Al:HfO<sub>2</sub> in the non-polar Pbcn phase, with Al on 6.25% of cation sites and compensating V_O on 1.56% of O sites, clamped to the polar phase's (111) plane at +2% biaxial strain, in its own lowest orientation, one quasi-random Hf30Al2O63 cell | HSE06 on r2SCAN+rVV10 geometries (remark: not checked against measurements) | relative energy with respect to the ferroelectric Pca2_1 film: -2.5 meV per formula unit
hydroxylated monoclinic ZrO2(-111), with 4.5 bridging OH per nm², surface Zr atom (bonded to 6 O, and to O of the adsorbate; 1.7 Å below the adsorbate-free surface's top heavy atom; one of 2 alike) beside the adsorbed product of the step OH* + CF3COOH → O2CCF3* + H2O, coverage 0.75 per nm² | PBEsol ΔSCF on r2SCAN+rVV10 geometries (remark: its lab check passed, but had no case like this; the product may have lower forms; less sure for a transition metal in a compound) | Zr 3d5/2 core-level shift with respect to the substrate line: 0.13 eV
gas-phase dissociative ionization e⁻ + SnMe2(vinyl) → SnMe2⁺ + C2H3 + 2 e⁻ | r2SCAN-D4//ωB97X-D3(BJ) (remark: not checked against measurements) | thermochemical threshold at 0 K: 9.52 eV
amorphous indium zinc oxide with an atomic In:Zn ratio of 1:1, Zn atom (bonded to 4 O; 2.07 Å from the defect) at an O vacancy (charge +2; the missing O was bonded to 3 In and 1 Zn; nearest metals Zn at 2.1 Å, In at 2.4 Å, In at 2.6 Å, In at 2.7 Å and Zn at 2.8 Å) | r2SCAN (remark: such values missed their lab check; a learned potential made the glass) | C_Q (e²qQ/h) of ⁶⁷Zn: 19.4 MHz | EFG asymmetry parameter η: 0.56
Cu<sub>2</sub>O(100) with 5.6 bridging OH/nm² (model of native copper oxide), inhibitor layer of aniline (bound by aniline + OH* → C6H6N* + H2O), 1.43 nm² cell, 0.7 molecules per nm² | r2SCAN+rVV10 | van der Waals footprint of the molecules as a fraction of the surface area: 0.23 | widest opening diameter: 10.0 Å | average elevation of the molecules' outermost atoms above the surface: 3.8 Å
gas-phase reaction [YCl3]2 → 2 YCl3 | r2SCAN-D4//PBE0-D3(BJ) (remark: not checked against measurements) | ΔH_298K of dissociation: 207.3 kJ/mol
the reaction Pt(CH3)2(CO)* → Pt(CH3)2* + CO* on Si-terminated PtSi(011) (axes b < a < c) | harmonic transition-state theory on RPBE//rev-vdW-DF2 (remark: a pose with a barely broken bond is lower) | log10(k<sub>rev</sub>/s⁻¹) at 300 °C, per site at unit coverages: 8.1
β-Ga2O3 in C2/m, Mn migration by the interstitial mechanism, path: the lowest for long-range travel along one line, charge +2 | HSE06 (remark: a rival form or path lies close; not checked against measurements) | activation volume for migration (positive when the barrier increases with pressure): -4.1 Å^3
O interstitial near the amorphous HfO<sub>2</sub>/amorphous InGaZn<sub>4</sub>O<sub>7</sub> interface, 0.5 Å into the amorphous InGaZn4O7 from interface 1, bonded to 1 Ga + 1 Hf + 1 O at charge 0, bonded to 1 Ga + 1 Hf + 2 Zn at charge -2, Fermi level at the VBM of amorphous InGaZn4O7, against O2 molecules | HISS (remark: one site in one model; not checked against measurements) | defect formation energy in charge state 0: 0.36 eV | defect formation energy in charge state -1: 3.26 eV | defect formation energy in charge state -2: 5.46 eV
Mo(001)/Pca2_1-Hf<sub>0.5</sub>Zr<sub>0.5</sub>O<sub>2</sub>(001)/Mo(001) junction in short circuit, 8 cation planes thick, ordered alloy, bcc Mo strained to fit the film, abrupt single-domain model, polarization counted from cubic fluorite | PBEsol on r2SCAN+rVV10 geometries (remark: not checked against measurements; the electrode is strained by up to 5.6%) | out-of-plane electric field E<sub>film</sub> (negative if opposed to the polarization P): 1.4 MV/cm
amorphous SiOCN with 11% H (modelled as Si40O40N18C10H14), one H2O molecule, at one cell's bottleneck, in a ring of 8 Si, 1 C, 2 N and 5 O atoms, centred 2.09 Å from the nearest atom of the undisturbed glass, closest contact H to O 1.72 Å, at the transition state | r2SCAN+rVV10 (remark: the glass is a bond-switching model; for the intact gas, which may also react with the glass) | 7th largest harmonic wavenumber of the guest species with the host immobilized: 250 cm^-1 | 8th largest harmonic wavenumber of the guest species with the host immobilized: 210 cm^-1
low-quartz SiO<sub>2</sub>(0001), initially bare with surface Si-O-Si linkages, after 7.0 O per square nanometer are each substituted with 2 Cl, reaction O(surface) + 2 HCl(g) → 2 Cl(surface) + H2O(g), 1.44 nm² cell | (RPA+rSE)@PBEsol//r2SCAN+rVV10 (remark: not checked against measurements; a rebuilt layer, which a real surface needn't reach) | avg. reaction energy, zero to current coverage: 0.23 eV
zinc blende cadmium sulphide, Ge<sub>S</sub> | r2SCAN (remark: this charge state isn't settled) | r<sub>min</sub>(Ge–S), charge state q = +1: 2.37 Å | Δr(Ge) from the lattice site, q = +1: 0.85 Å
bare TiN(100), MoCl5 adsorbed on a full inhibitor layer of 3-hexyne (bound by hexyne → C6H9* + ½ H2; 2.8 per nm²), 1.78 nm² cell, gas at 10 Pa | transition-state theory on optB88-vdW//r2SCAN+rVV10 (remark: not checked against measurements; with estimated vibrations) | log10 of the equilibrium fractional coverage by the intact molecule at 400 °C, ignoring reactions: 0.0
reduced-density amorphous InGaZnO<sub>4</sub> (ρ = 4.75 g cm⁻³), In atom (bonded to 5 O and 1 H; to 6 O without the defect; 1.94 Å from the defect) at an O vacancy holding two H (charge +2; as one H on metal and a hydroxyl; the missing O was bonded to 1 In and 3 Zn; nearest metals Zn at 1.9 Å, In at 1.9 Å, Zn at 2.0 Å, Zn at 3.1 Å and Zn at 3.2 Å) | r2SCAN (remark: such values missed their lab check, which had only other elements; a learned potential made the glass) | C_Q(¹¹⁵In): 85 MHz | EFG asymmetry parameter η: 0.71
AlZr<sub>3</sub>N in Cmcm, #63, r2SCAN structure, axes a < c < b | r2SCAN+SOC + Boltzmann transport with a constant mean free path (remark: the same calculation in r2SCAN missed its lab check; so anisotropic that a polycrystal's value can lie far from the mean) | Hall carrier concentration n<sub>H</sub> at 295 K (from the magnitude of the mean R<sub>H</sub>): 1.43 ×10²² cm⁻³ | μ<sub>H</sub>/λ at 295 K (mean free path λ in nm): 2.75 cm²/(V s)